Calculated properties

formula	symmetry	case	functional	remark	equilibrium activation enthalpy of vacancy-assisted diffusion, with its most stable site as the zero of energy [eV]
Au	Fm-3m, #225	Li dissolved	DFT (r2SCAN)	this method missed its lab check on differences between solutes	0.98
Ti	P63/mmc, #194	Ca dissolved	DFT (r2SCAN)	this method missed its lab check on differences between solutes; this route is in doubt	2.52
Ta	Im-3m, #229	Li dissolved	PBEsol on r²SCAN geometries	the same calculation in r2SCAN missed its lab check on differences between solutes	3.85
Zr	P63/mmc, #194	Sn dissolved	optB86b-vdW on r²SCAN geometries	the same calculation in r2SCAN missed its lab check on differences between solutes	2.96